Calculated properties

According to r2SCAN ΔSCF, a Zn atom (with a share of the trapped electrons; neighbours O at 1.95, 1.95 and 2.03 Å; nearest metal Zn at 2.69 Å; 2.57 Å from the defect) at interstitial H (charge -1; as a hydroxyl; nearest metals Zn at 2.4 Å, Zn at 2.6 Å, Zn at 2.7 Å, Zn at 2.9 Å and Zn at 3.0 Å) in a-InZnO (In:Zn = 1:5) (remark: not checked against measurements; a learned potential made the glass; it may ionize in a larger cell; metals trap two of the electrons, and in HSE06 such forms are almost never as stable as charge +1; without the cell's charged background, about 0.2 eV higher per unit of positive charge) has a Zn 2p core-level shift (CLS) from the mean Zn binding energy in the pristine film of -0.31 eV.

According to RPBE//rev-vdW-DF2, CH3O overlayer on Ir(100) (supercell area of 1.19 nm²) (remark: a forced packing, past saturation) has a Ē_f per adsorbate (θ = 10.9 nm⁻², zero of energy: CH4(g), H2O(g), H2(g)) of 2.49 eV.

At the PBEsol ΔSCF on r2SCAN+rVV10 geometries level, a surface Hf atom (bonded to 4 O and 2 F, and to N of the adsorbate; 1.0 Å below the adsorbate-free surface's top heavy atom) beside intact adsorbed aniline on F-terminated monoclinic HfO2(001) (7.6 bridging F/nm²) (adsorbed at a surface density of 0.95 × 10¹⁴ per cm²) (remark: its lab check passed, but had no case like this; one of several forms of this termination; the surface is metastable, as it has a lower form; less sure for a transition metal in a compound) shows a hafnium 4f7/2 core-electron binding energy shift (ΔCEBE) from the same level in the substrate of -0.03 eV.

At the r2SCAN on r2SCAN+rVV10 geometries level, a Cl atom (bonded to Mo) of intact adsorbed MoCl5 on clean Si(100)-p(2×2) with buckled dimers (adsorbed at a surface density of 0.85 × 10¹⁴ per cm²) (remark: may be in another magnetic state; at best metastable, as a reacted form is lower) shows a Bader effective charge of chlorine in the ground state of -0.44 e.

At the r2SCAN+rVV10 level, a shorted capacitor of wurtzite Al0.67Sc0.33N (0001) between Ti-ended TiN(111) electrodes (8 cation planes thick, ordered alloy with zigzag chains of the rarer cation, rock-salt TiN strained to fit the film, abrupt single-domain model, with Nb in place of the metal of the electrode's first plane at its top interface) (remark: not checked against measurements; the electrode is strained by up to 5.6%) shows a ΦBn(P↑) − ΦBn(P↓), averaged over both interfaces of -0.09 eV, an energy of the up-polarized state relative to the down-polarized state of -0.29 J/m^2 and a voltage on the top electrode that equalizes the depths of the two ferroelectric wells, to first order of 0.13 V.

At the r2SCAN + one-dimensional multiphonon theory with HSE06 coupling level, the carbon–germanium complex (CSi–GeSi) in β-Si3N4 (space group P63/m) (spin state with total moment 1 μB for defect charge +1 and 0 μB for defect charge 0, metastable form of the defect at charge 0) (remark: one vibration describes it poorly; from an extrapolated curve; such values missed their lab check badly, and real capture can be far faster) shows a direct multiphonon hole capture cross-section at 300 K, charge state 0 of 5e-22 cm².

According to HSE06, a molybdenum interstitial (Mo_i) in wurtzite GaN (charge +1, spin 1/2, about C3v symmetry, nucleus: Ga with 4 N at 1.93 to 1.95 Å, 3.78 Å from the atom with the most spin, mean of 3 alike) has a Voronoi atomic spin population ρ of 0.003 electrons, a l = 0 projected spin population in the atom's PAW sphere of 0.001 electrons and a p contribution to the site's PAW-sphere spin magnetisation of 0.003 electrons.

At the G0W0@ωB97X-D3(BJ)//ωB97X-D3(BJ) level, gaseous Bi(SiH3) (name: (silyl)bismuth) (remark: not checked against measurements) shows a BE of occupied level 1 (levels counted from the highest, degeneracies grouped) of 8.4 eV, a BE of occupied level 2 (levels counted from the highest, degeneracies grouped) of 9.2 eV, a BE of occupied level 3 (levels counted from the highest, degeneracies grouped) of 9.7 eV, a BE of occupied level 4 (levels counted from the highest, degeneracies grouped) of 12.5 eV, a BE of occupied level 5 (levels counted from the highest, degeneracies grouped) of 16.3 eV and a BE of occupied level 6 (levels counted from the highest, degeneracies grouped) of 17.1 eV.

At the r2SCAN level, the carbon–yttrium complex (CO–YZr) in monoclinic ZrO2 (most stable geometry for each charge state) (remark: the supercell may bias an open shell's anisotropy; not checked against measurements) shows a linear strain dependence of the formation energy under in-plane biaxial tension on (001), defect charge +2, Fermi level pinned at the valence band edge of -149 meV/% and a rate of change of formation energy with axial tensile strain, stress applied along [100] only, charge +2, electron chemical potential at the valence band maximum of -7 meV/%.

At the r2SCAN ΔSCF on HSE06 geometries level, an O atom (bonded to 1 Si at 1.69 Å and 2 Al at 1.87 to 1.88 Å; 2.8 Å from the defect's centre; 0.1 Å into the amorphous SiO2 from the interface) at an O vacancy with added 2 H (charge +2; 1.8 Å into the amorphous Al2O3 from the interface) in a stack of amorphous Al2O3 on amorphous SiO2 (remark: atoms' shifts narrowly missed their lab check; one small model of the interface; includes a wider rearrangement of the stack) shows an EB(O 1s, with defect) − EB(O 1s, same atom without defect) of 1.69 eV.

According to HSE06 on r2SCAN geometries, an In atom (bonded to 5 O; 3.87 Å from the defect) at an O vacancy with one H 2.8 Å away (charge -1; as H on metal; the missing O was bonded to 3 In and 1 Ga; the metals nearest to the vacant site are Ga at 1.4 Å, In at 2.0 Å, In at 2.5 Å, In at 3.6 Å and Ga at 3.9 Å) in amorphous 3:1:1 indium-gallium-zinc oxide (remark: such values missed their lab check, which had only other elements; a learned potential made the glass; metals trap two of the electrons, and in HSE06 such forms are almost never as stable as charge +1) has a C_Q(¹¹⁵In) of 346 MHz.

At the HSE06 on r2SCAN geometries level, an O atom (bonded to 2 In and 2 Zn; 3.63 Å from the defect) at an O vacancy (charge 0; the missing O was bonded to 3 In and 1 Zn; nearest metals In at 1.7 Å, Zn at 1.9 Å, In at 2.5 Å, In at 2.6 Å and In at 3.2 Å) in amorphous 2:1:3 indium-gallium-zinc oxide (remark: such values missed their lab check; a learned potential made the glass; includes a lasting rearrangement of the glass) shows a ¹⁷O quadrupolar coupling constant C_Q of -2.92 MHz.

According to rev-vdW-DF2, CuCl adsorbed on Al/Cu-terminated η2-CuAl(001) (axes b < c < a) (remark: this method missed its lab check) has an adsorption energy (negative values indicate binding) of -3.52 eV and a formation energy w.r.t. Cu(s) + HCl(g) + H2(g) of -1.43 eV.

At the ωB97M-V/C-PCM//B3LYP-D4 level, the aqueous cleavage of the Sc-O bond of ScCl2(H2O)-OSc(OH)2(H2O) (a cluster model of Sc2O3) by HF with H3O⁺ (3 further explicit waters, etchant at 1 mol/L, its parts already together, an alternative to the lowest path found, a path on which the metal first binds the new group) (remark: this method missed its lab check; the metal has fewer neighbors than in many solids, so may react far more easily than its film; the metal may hold too few waters; ωB97M-V's barriers on metals are below measured ones; forms with a further bridge, which can be much lower, were left out) shows an effective activation Gibbs energy at 25 °C (maximum rise above the lowest preceding minimum, reactants included) of 62.4 kJ/mol.

According to PBE0-D3(BJ)//ωB97X-D3(BJ), the gas-phase oxidative addition TaHCp2 + H2O → TaH2Cp2(OH) (remark: the same calculation in ωB97M-V missed its lab check on activation energies; strong spin-orbit coupling is left out) has a singlet TS enthalpy relative to isolated reactants (T = 298 K) of 4.9 kJ/mol.

At the LAK on r2SCAN geometries level, an O atom (bonded to 3 In and 1 Ga; 3.62 Å from the defect) at interstitial H (charge -1; as a hydroxyl; nearest metals In at 2.5 Å, In at 2.5 Å, In at 2.6 Å, In at 2.8 Å and In at 3.2 Å) in amorphous In-Ga oxide (In:Ga = 3:1) (remark: such values missed their lab check; a learned potential made the glass; metals trap two of the electrons, and in HSE06 such forms are almost never as stable as charge +1; includes a lasting rearrangement of the glass; the sign means little, as η is near 1) shows a ¹⁷O quadrupolar coupling constant C_Q of -2.23 MHz.

At the r2SCAN ΔSCF on r2SCAN+rVV10 geometries level, a C atom (bonded to H and 2 C, and to Ta of the surface; C-C 1.39 to 1.52 Å, C-surface Ta 2.47 Å) of intact adsorbed Ru(EtCp)2 on adsorbate-free cubic-phase TaN(100) with structural distortion (adsorbed at a surface density of 0.65 × 10¹⁴ per cm²) (remark: not checked against measurements; the thin slab distorts; the surface is metastable, as it has a lower form; a lower magnetic state wasn't used; partly dissociated, with a bond stretched by over 18%; the slab is probably too thin, so it may be 0.4 eV off; a bond of the surface opens) shows an EB(C 1s) + Φ(adsorbate-free surface) − EB(C 1s of C bonded to H, 2 C and Ru in gaseous Ru(EtCp)2, heavy neighbors at 1.43, 1.43 and 2.18 Å) of -2.50 eV, an initial-state part of the C 1s shift (relative to C bonded to H, 2 C and Ru in gaseous Ru(EtCp)2, 1.43, 1.43 and 2.18 Å from its heavy neighbours, after adding the adsorbate-free surface's work function) of -0.31 eV and a final-state (screening) part of the C 1s shift (relative to C bonded to H, 2 C and Ru in gaseous Ru(EtCp)2, 1.43, 1.43 and 2.18 Å from its heavy neighbours, after adding the adsorbate-free surface's work function) of -2.19 eV.

According to r2SCAN-D4/SMD//B3LYP-D4, the aqueous cleavage of the Ge-O bond of Ge(OGeH3)(OH)2-OGeH3 (a cluster model of GeO2) by H3PO4 (3 further explicit waters, etchant at 1 mol/L, associative path) (remark: this method missed its lab check) has an effective activation Gibbs energy at 25 °C (maximum rise above the lowest preceding minimum, reactants included) of 27.3 kJ/mol and a log10 of the pseudo-first-order Eyring rate constant per bond in s⁻¹ at 25 °C and 1 mol/L etchant of 8.0.

According to r2SCAN+rVV10, polar orthorhombic (Pca21) HfO2 with Nd on 6.25% of the cation sites and compensating vacancies on 1.56% of the O sites (εxx = εyy = 0% referred to the polar phase's (111) plane, this phase's own lowest-energy orientation, one SQS realization, Hf30Nd2O63) has a crystal volume per cation-sublattice site of 33.70 Å3 and a σin-plane, mean (+ tensile, − compressive) of 0.2 GPa.

At the HSE06 level, the carbon–cadmium complex (CP–CdIn) in ZB InP (charge -1, spin 1/2, about C3v symmetry, nucleus: In with 1 C at 2.23 Å and 3 P at 2.59 to 2.61 Å, 2.23 Å from the atom with the most spin, mean of 3 alike) (remark: the isotropic part lacks core polarization) shows a ¹¹⁵In HFC tensor principal value closest to zero of -172 MHz, an indium-115 hyperfine tensor eigenvalue with the second-largest absolute value of -179 MHz and a largest-magnitude principal value of the ¹¹⁵In hyperfine tensor of -188 MHz.

According to r2SCAN on HSE06 geometries, the boron–boron complex (BMg–BMg) in Mg1 O1 (space group Fm-3m) (charge -1, spin 1/2, about C2v symmetry, nucleus: O with 1 B at 1.50 Å and 5 Mg at 2.10 to 2.24 Å, 1.5 Å from the atom with the most spin, mean of 2 alike) (remark: in a test radical the isotropic part was over 25% off the all-electron value) has a ¹⁷O Fermi contact term of -7.82 MHz and a uniaxial hyperfine constant b of the oxygen-17 nucleus (A∥ = a + 2b) of -5.85 MHz.

According to optB88-vdW//rev-vdW-DF2, the splitting of SiH3CH3* into CH3* and SiH3* on the silicon-terminated (10-12) face of NbSi2 already carrying 6.5 adsorbed bromine atoms per square nanometer (supercell area of 1.53 nm²) (remark: the same calculation in rev-vdW-DF2 missed its lab check on clean surfaces' barriers; the surface itself rearranges; the layer rearranges into a higher form than its reference, and a lower one may exist; the clean surface was searched harder than the layer; it binds differently on the clean surface) has a transition-state destabilization relative to the clean surface, both energies referenced to the gas (positive = less stable) of 0.95 eV.

At the r2SCAN level, a Ga atom (neighbours O at 1.85, 1.87, 1.99 and 2.26 Å; H at 1.57 Å; nearest metal Ga at 3.12 Å; 1.57 Å from the defect) at an O vacancy holding one H (charge -1; as H on metal; the missing O was bonded to 1 In, 2 Ga and 1 Zn; nearest metals Ga at 1.8 Å, Ga at 2.2 Å, In at 2.5 Å, Ga at 3.0 Å and Zn at 3.2 Å) in amorphous 3:2:1 indium-gallium-zinc oxide (remark: such values missed their lab check; a learned potential made the glass; it may ionize in a larger cell; metals trap two of the electrons, and in HSE06 such forms are almost never as stable as charge +1; includes a lasting rearrangement of the glass) shows a NQCC C_Q for Ga-71 of 21.7 MHz and an electric-field-gradient (EFG) asymmetry η of 0.84.

According to r2SCAN-D4//rev-vdW-DF2, solid Ga(C14H23N2O2)(Me)2 (C14H23N2O2 has SMILES CC(C1=NC(C(C)C)CO1)=C1[N-]C(C(C)C)CO1) (molecular crystal, space group P212121, 8 formula units per primitive cell, hypothetical crystal structure derived from that of the Al analogue) (remark: the same calculation in rev-vdW-DF2 missed its lab check on differences between like compounds) has a static sublimation energy without vibrational contributions of 107.1 kJ/mol, an approximate solid-to-gas enthalpy change at 298 K (static energy change − 2RT) of 102.2 kJ/mol and a D4 dispersion correction to the static sublimation energy of 72.4 kJ/mol.

At the PBE0-D3(BJ)//ωB97X-D3(BJ) level, the pre-reaction complex of the gas-phase protolysis WOF4 + CH3CH2OH → WO(CH3CH2O)F3 + HF (S = 0) (remark: not checked against measurements) shows a H − H(separated reactants) at 298 K of -83.0 kJ/mol.

At the DD-r2SCAN level, N on O's site next to Sn on Si's site in α-quartz SiO2 (space group P3221) (in its lowest form at each charge) (remark: not checked against measurements) shows a relaxation volume ΔV_rel of the 0 charge state of 16.8 Å3.

At the ωB97M-V/C-PCM//B3LYP-D4 level, the aqueous oxidation of the Si-Si bond of Si(OH)2-Si on an edge of a ten-atom cage cut from silicon and capped with H, as on a (100) face (a cluster model of silicon) by H2O2 with F⁻ (3 further explicit waters, etchant at 1 mol/L, its parts already together, multistep oxidation) (remark: this method missed its lab check) shows a complexation free energy at 25 °C (reactant complex minus separated reactants) of 0.8 kJ/mol, a G(TS1) − G(separated reactants) for Si–F formation at 25 °C of 34.4 kJ/mol, a free energy of intermediate 1 (adduct) at 25 °C with respect to the separated reactants of 12.6 kJ/mol, a Gibbs free energy of TS2 (Si–Si bond cleavage) relative to the separated reactants at 25 °C of 15.3 kJ/mol, a Gibbs energy of the 2nd intermediate with respect to the infinitely separated reactants at 25 °C (bond ruptured, new group attached to the centre) of -1.1 kJ/mol and a Gibbs energy of the third transition state relative to the separated reactants (Si-O forms, O-O breaks and 2 H transfers, 25 °C) of 57.1 kJ/mol.

According to rev-vdW-DF2, the dissociation of adsorbed N2H4 into adsorbed NH2NH and H on the Ru(0001) surface precovered with 1.9 MeCp ligands per nm² (supercell area of 1.59 nm²) has a breaking N-H bond distance at the TS of 1.50 Å, a magnitude of the TS imaginary frequency with the slab atoms held fixed of 1233 cm⁻¹, a net QTAIM charge on the adsorbate in the transition state of -0.24 e and a zero-point energy correction to the forward activation energy of -0.26 eV.

According to PBEsol on HSE06 geometries, Mo on Al's site in alpha-Al2O3 (space group R-3c) (charge +1, spin 1, about C1 symmetry, nucleus: Al with 6 O at 1.85 to 1.97 Å, 3.27 Å from the atom with the most spin) (remark: the isotropic part lacks core polarization) has an a_iso(²⁷Al) of 9.01 MHz and a ²⁷Al dipolar hyperfine coupling b (A∥ = a_iso + 2b) of 0.87 MHz.

According to BEEF-vdW on rescaled rev-vdW-DF2 geometries, a single zirconium atom substituted into the titanium lattice 2.2 Å beneath the (0001) face (remark: the same calculation in rev-vdW-DF2 missed its lab check on pure metals; magnetic, but relaxed without spin) has a substitutional energy of Zr at the Ti site (μ_Zr and μ_Ti from the pure solids) of 0.27 eV and a segregation energy ΔE_seg referenced to a like site 4.5 Å beneath the surface (negative values favour this site) of 0.07 eV.

At the HSE06 at r2SCAN's lattice level, Mg on Si's site next to a vacancy of C in 4H-SiC (space group P63mc) (4H polytype, charge -2, Cs symmetry, local vibrational mode: the 3rd highest of 3, mostly of atoms other than the defect's Mg, in a phonon gap) (remark: its lab check passed, but had no case like this) shows a harmonic wavenumber ν̃ of 677 cm⁻¹.

At the rev-vdW-DF2 level, SiH3N(CH3)2* → N(CH3)2* + SiH3* on the Sc/Si-terminated ScSi(010) surface (lattice parameters c < a < b) (remark: not checked against measurements) shows a surface reaction energy ΔE, each adsorbate in its own cell of -0.15 eV.